Calculated properties

1. BaPbZr2O6 [Amm2]: MACE-MPA-0+D3(BJ) (machine-learned potential) incompressibility 140 GPa
2. TaNb6C7 [P-6m2]: PET-MAD-S 1.6 (machine-learned potential) incompressibility 227 GPa
3. GeSSe [No. 156]: PBE+D3 incompressibility 37 GPa
4. Hg₂MgSe₂Te [No. 71]: PET-MAD-S 1.6 (machine-learned potential) incompressibility 55 GPa
5. InScO₃ [No. 12]: SevenNet-l3i5 (machine-learned potential) incompressibility 135 GPa
6. ZnSiN2 [P3m1]: PET-MAD-S 1.6 (machine-learned potential) incompressibility 185 GPa
7. Sc₄AlN₅ [No. 166]: MACE-MPA-0 (machine-learned potential) incompressibility 209 GPa
8. cubic InN: PET-OMat-S+D3(BJ) (machine-learned potential) incompressibility 126 GPa [measured: InN (wurtzite, P63mc): bulk modulus 125.5 GPa (fitted with unusually high pressure derivative 12.7, angle-dispersive X-ray diffraction)]
9. TaWCrC [P-6m2]: MACE-MPA-0 (machine-learned potential) incompressibility 211 GPa
10. Co₂Au₃ [No. 166]: MACE-MPA-0 (machine-learned potential) incompressibility 151 GPa
11. fcc Pd: PBE incompressibility 166 GPa [measured: bulk modulus 180.8 GPa (fcc)]
12. In₅Al₂NAs₆ [No. 44]: PET-OMAD-S+D3(BJ) (machine-learned potential) incompressibility 70 GPa